compound  symmetry  case  method  remark  result
MgH4O2Br2  C2/m  neutral Ar interstitial, 27-atom cell, from the pure elements  HSE06 hybrid DFT  doubtful: it includes the strain energy of another functional's geometry  formation energy 0.99 eV
Sn4SbP2(10-11) surface  R-3m  10.5 Å thick layer  GGA-PBEsol  -  electronic density of states near the Fermi level (within about 0.2 eV) 0.445 states/eV per atom